Calculated properties

When (001)-oriented polar orthorhombic Hf₀.₅Zr₀.₅O₂ (space group Pca2_1) between short-circuited (110)-oriented molybdenum electrodes (8 cation planes thick, ordered alloy, bcc Mo strained to fit the film, abrupt single-domain model, polarization counted from cubic fluorite, with 1/2 O added and 1/2 H added for each outermost cation at its top interface, polarized away from the top interface) is calculated with r2SCAN+rVV10 (remark: not checked against measurements; includes any change in the interface's reconstruction), the energy change from the stoichiometric interface (relative to O2 and H2 at 0 K, uncorrected) is -4.72 eV per OH added.